Within the bands' velocities (r2SCAN, with PBEsol's spin-orbit correction), D024 HfPd3 (P63/mmc) is found to have an unscreened plasma frequency (r2SCAN, spin-orbit corrected where applicable) of 2.76 eV.
Within the bands' velocities (r2SCAN, with PBEsol's spin-orbit correction), Ca2 Ir1 Sr1 (Pnma, #62) (spin-orbit: if heavy) is found to have an unscreened plasma frequency (r2SCAN, spin-orbit corrected where applicable) of 2.09 eV.
Within the bands' velocities (r2SCAN, with PBEsol's spin-orbit correction), YAuIn2 (I4/mmm) is found to have an unscreened plasma frequency (r2SCAN, spin-orbit corrected where applicable) of 4.92 eV.
Within the bands' velocities (r2SCAN, with PBEsol's spin-orbit correction), C1 Ga1 Hf2 Zr1 (Cmcm, #63) is found to have an unscreened plasma frequency (r2SCAN, spin-orbit corrected where applicable) of 4.06 eV.
Pd1 Tl2 (I4/mcm, #140) was studied in the bands' velocities (r2SCAN, with PBEsol's spin-orbit correction), where its unscreened plasma frequency (r2SCAN, spin-orbit corrected where applicable) equals 4.65 eV.
Within the bands' velocities (r2SCAN, with PBEsol's spin-orbit correction), ordered Hf₀.₅Ti₁.₅N (Amm2, #38) is found to have an unscreened plasma frequency (r2SCAN, spin-orbit corrected where applicable) of 3.76 eV.
Au1 Ga1 Li2 (F4̄3m, #216) was studied in the bands' velocities (r2SCAN, with PBEsol's spin-orbit correction), where its unscreened plasma frequency (r2SCAN, spin-orbit corrected where applicable) equals 7.67 eV.
Ni1 Sn3 Zr5 (P6₃/mcm, #193) was studied in the bands' velocities (r2SCAN, with PBEsol's spin-orbit correction), where its unscreened plasma frequency (r2SCAN, spin-orbit corrected where applicable) equals 2.85 eV.
C3 Hf2 Zr2 (C2/m, #12) was studied in the bands' velocities (r2SCAN, with PBEsol's spin-orbit correction), where its unscreened plasma frequency (r2SCAN, spin-orbit corrected where applicable) equals 3.67 eV.
Y2HfN2 (Immm) was studied in the bands' velocities (r2SCAN, with PBEsol's spin-orbit correction), where its unscreened plasma frequency (r2SCAN, spin-orbit corrected where applicable) equals 4.32 eV.
Within the bands' velocities (r2SCAN, with PBEsol's spin-orbit correction), Sc3Te4 (R3m) is found to have an unscreened plasma frequency (r2SCAN, spin-orbit corrected where applicable) of 2.05 eV.
Within the bands' velocities (r2SCAN, with PBEsol's spin-orbit correction), VW2C2 (R-3m) is found to have an unscreened plasma frequency (r2SCAN, spin-orbit corrected where applicable) of 4.64 eV.
Within the bands' velocities (r2SCAN, with PBEsol's spin-orbit correction), N1 Ta1 Ti1 (P4/nmm, #129) (spin-orbit: if heavy) is found to have an unscreened plasma frequency (r2SCAN, spin-orbit corrected where applicable) of 3.34 eV.
Within the bands' velocities (r2SCAN, with PBEsol's spin-orbit correction), Ta6W5Ir (Immm) is found to have an unscreened plasma frequency (r2SCAN, spin-orbit corrected where applicable) of 5.20 eV.
Within the bands' velocities (r2SCAN, with PBEsol's spin-orbit correction), C3 Nb2 Ta2 (R3̄m, #166) (spin-orbit: if heavy) is found to have an unscreened plasma frequency (r2SCAN, spin-orbit corrected where applicable) of 3.59 eV.
Within the bands' velocities (r2SCAN, with PBEsol's spin-orbit correction), C1 Ta1 Zr2 (R3̄m, #166) is found to have an unscreened plasma frequency (r2SCAN, spin-orbit corrected where applicable) of 4.22 eV.
Sn4SbSe7 (P-3m1) (spin-orbit: if heavy) was studied in the bands' velocities (r2SCAN, with PBEsol's spin-orbit correction), where its unscreened plasma frequency (r2SCAN, spin-orbit corrected where applicable) equals 2.01 eV.
NaTl5Pb5 (Cm) was studied in the bands' velocities (r2SCAN, with PBEsol's spin-orbit correction), where its unscreened plasma frequency (r2SCAN, spin-orbit corrected where applicable) equals 3.68 eV.
Within the bands' velocities (r2SCAN, with PBEsol's spin-orbit correction), lanthanum platinum borocarbide (LaPt₂B₂C) (I4/mmm, #139) is found to have an unscreened plasma frequency (r2SCAN, spin-orbit corrected where applicable) of 4.33 eV.
Within the bands' velocities (r2SCAN, with PBEsol's spin-orbit correction), IrHgIn3 (Pm-3m) is found to have an unscreened plasma frequency (r2SCAN, spin-orbit corrected where applicable) of 2.55 eV.
La2 Te1 (I4/mmm, #139) was studied in the bands' velocities (r2SCAN, with PBEsol's spin-orbit correction), where its unscreened plasma frequency (r2SCAN, spin-orbit corrected where applicable) equals 3.40 eV.
ditantalum silicide (Ta₂Si) (Pnma, #62) (spin-orbit: if heavy) was studied in the bands' velocities (r2SCAN, with PBEsol's spin-orbit correction), where its unscreened plasma frequency (r2SCAN, spin-orbit corrected where applicable) equals 2.87 eV.
Within the bands' velocities (r2SCAN, with PBEsol's spin-orbit correction), Ga2 Lu1 Pd1 (Cmcm, #63) is found to have an unscreened plasma frequency (r2SCAN, spin-orbit corrected where applicable) of 4.67 eV.
Within the bands' velocities (r2SCAN, with PBEsol's spin-orbit correction), C2 Sc2 W1 (C2/c, #15) is found to have an unscreened plasma frequency (r2SCAN, spin-orbit corrected where applicable) of 2.93 eV.